Computed values

cubic MnRuIrSn (F-43m); r²SCAN; net magnetic moment μ 0.00 μ_B/atom
trigonal SbSe₂ (P-3m1); r2SCAN+rVV10; net magnetic moment μ 0.00 μ_B/atom
monoclinic KTaMoO₆ (Cc); r²SCAN; net magnetic moment μ 0.00 μ_B/atom
Zn17Ti15N32 (P1); r²SCAN (remark: the magnetic order is undecided); net magnetic moment μ 0.03 μ_B/atom
ilmenite NaSbO3 (R-3); HSE06; net magnetic moment μ 0.00 μ_B/atom
hexagonal Zr₃C₂As₂ (P6₃/mmc); r²SCAN; net magnetic moment μ 0.00 μ_B/atom
ScGeO3 (P-31m); r²SCAN; net magnetic moment μ 0.00 μ_B/atom
triclinic CuMn₂AlO₆ (P-1); r2SCAN+U (remark: the magnetic order is undecided); net magnetic moment μ 0.00 μ_B/atom
LuTi2Ni4Pd5 (P4/mmm); r²SCAN; net magnetic moment μ 0.00 μ_B/atom
hexagonal V₂CP₂ (P6₃/mmc); PBEsol; net magnetic moment μ 0.00 μ_B/atom
cubic Cu₃PaTe₄ (P-43m); r2SCAN+rVV10; net magnetic moment μ 0.00 μ_B/atom
triclinic Y₄Bi₄PdSn₇O₂₈ (P1); r2SCANh; net magnetic moment μ 0.00 μ_B/atom
In₂Te₅(I) (Cc); r2SCAN+rVV10; net magnetic moment μ 0.00 μ_B/atom
LiZr4O4N2 (P2/m); r²SCAN; net magnetic moment μ 0.00 μ_B/atom
hexagonal Sr₃RhPt₂Sn₃ (P-62m); r²SCAN; net magnetic moment μ 0.00 μ_B/atom
monoclinic ZnInSnN₃ (Cc); r2SCAN+rVV10; net magnetic moment μ 0.00 μ_B/atom
FeNi24Ga4Si3 (Pm-3m); r²SCAN; net magnetic moment μ 0.34 μ_B/atom
monoclinic Sc₄V₇C₉ (Cm); r²SCAN; net magnetic moment μ 0.00 μ_B/atom
rhombohedral GaSbO₃ (R-3); rev-vdW-DF2; net magnetic moment μ 0.00 μ_B/atom
cubic AlSb (F-43m); r²SCAN; net magnetic moment μ 0.00 μ_B/atom
orthorhombic GeSi (Pnma); vdW-DF3-opt2; net magnetic moment μ 0.00 μ_B/atom
CsGaS₂-mC16; HSE06; net magnetic moment μ 0.00 μ_B/atom
rhombohedral ScZr₂TlB₅ (R-3m); r²SCAN; net magnetic moment μ 0.00 μ_B/atom
monoclinic Tm₂OS₂ (P2₁/c); r2SCAN+rVV10 (remark: 4f moments left out); net magnetic moment μ 0.00 μ_B/atom